DFT results

DFT-r2SCAN gives K2RbBiF6 (R3) a lowest zone-center optical phonon frequency (negative if imaginary) of 79.86 cm-1, an average ε∞ of 2.111, a directionally averaged long-wavelength refractive index of 1.453 and a double refraction (ne − no) of -0.018.
DFT-PBEsol gives wolframite-type NiMoO4 (P2/c) (+1% biaxial strain in the (010) plane) (remark: not the ground state) a lowest zone-center optical phonon frequency (negative if imaginary) of 108.9 cm-1.
DFT-r2SCAN predicts that tetragonal Al3P5Sb2 (I-4m2, no. 119) (under 3 GPa pressure) has a lowest zone-center optical phonon frequency (negative if imaginary) of -51.96 cm-1.
WC gives tetragonal Br2CdCl2Rb2 (I4/mmm, no. 139) a lowest zone-center optical phonon frequency (negative if imaginary) of 32.93 cm-1.
DFT-PBEsol predicts that orthorhombic ordered Ga0.5Al0.5As (Pmm2, no. 25) has a lowest zone-center optical phonon frequency (negative if imaginary) of 58.81 cm-1.
DFT-PBEsol gives tetragonal O5SSc2Sr3 (P4/mmm, no. 123) a lowest zone-center optical phonon frequency (negative if imaginary) of 17.06 cm-1, an average ε∞ of 4.654, a directionally averaged long-wavelength refractive index of 2.157 and a double refraction (ne − no) of -0.012.
DFT-HSE06 gives tetragonal CGe3Pb4 (P-4m2, no. 115) (+3% equibiaxial strain in (001)) a lowest zone-center optical phonon frequency (negative if imaginary) of 30.84 cm-1.
PBE0 gives triclinic GaPSSe3 (P1, no. 1) (lattice parameters set to GaAsSSe3 values) a lowest zone-center optical phonon frequency (negative if imaginary) of 54.36 cm-1.